Simulation summary

formula; system; theory; remark; result
HfF4 adsorbate on non-crystalline HfO2 with an areal density of 6.7 OH groups per nm²; non-dissociative adsorption, θ = 0.84 nm⁻²; r2SCAN+rVV10; "not checked against measurements; one small patch, and a learned potential made the glass"; E_ad (negative values indicate attraction to the surface) -3.47 eV
ZrCl4 on dehydrated amorphous SiO2 with strained, exposed Si and 1.4 free OH/nm²; non-dissociative adsorption, θ = 0.69 nm⁻²; RPBE-D3//r2SCAN+rVV10; "the same calculation in r2SCAN+rVV10 missed its lab check; one small patch, and a learned potential made the glass; the surface is metastable, as it has a lower form; at best metastable, as a reacted form is lower in r2SCAN+rVV10"; E_ad (negative values indicate attraction to the surface) -0.82 eV
Si(CH3)3(OH) on the (110) surface of molybdenum; -; RPBE//rev-vdW-DF2; the same calculation in rev-vdW-DF2 missed its lab check; "adsorption energy, with more negative values meaning stronger binding -0.13 eV; E_f (vs. CH4(g), SiH4(g), H2O(g), H2(g)) 0.18 eV"
adsorbed Cl on the F-saturated Si(111) surface, one F per surface Si atom; surface coverage 0.87 /nm²; HSE06-D3//r2SCAN+rVV10; "not checked against measurements; an idealized termination; a bond of the surface opens"; "E_ad (negative values indicate attraction to the surface) -1.57 eV; adsorption energy relative to ½ Cl2 -0.26 eV"
CH3C(CH3)NH adsorbed on N/Ti-terminated TiN(100); -; rev-vdW-DF2; this method missed its lab check; "adsorption energy, with more negative values meaning stronger binding -1.04 eV; E_f [CH4(g)/NH3(g)/H2(g) reference] 2.09 eV"
Si(CH3)3(OC(CH3)(CHC(CH3)(O))) adsorbed on Ru(0001); -; optB88-vdW//rev-vdW-DF2; the same calculation in rev-vdW-DF2 missed its lab check; "adsorption energy, with more negative values meaning stronger binding -2.55 eV; E_f (vs. CH4(g), H2O(g), SiH4(g), H2(g)) 2.98 eV"
RuCp2 adsorbed on Ge(100)-(2×1), with one H on each dimer atom; non-dissociative adsorption, θ = 0.78 nm⁻²; ωB97M-V//r2SCAN+rVV10; not checked against measurements; E_ad (negative values indicate attraction to the surface) -0.66 eV
CH3F adsorbed on Si-terminated CoSi2(111); -; rev-vdW-DF2; this method missed its lab check; "adsorption energy, with more negative values meaning stronger binding -0.19 eV; E_f [CH4(g)/HF(g)/H2(g) reference] 0.93 eV"